DFT results

With DFT (r2SCAN), we obtain for LuMn2Ga2C (#123) a modulus of rigidity (G) of 73 GPa and a tensile modulus of 181 GPa.

Calculations on CaNi7Al16O32 (#8) with r2SCAN+U yield a calculated density of 4.30 g/cc and a decomposition energy (negative if stable) of 69 meV/atom.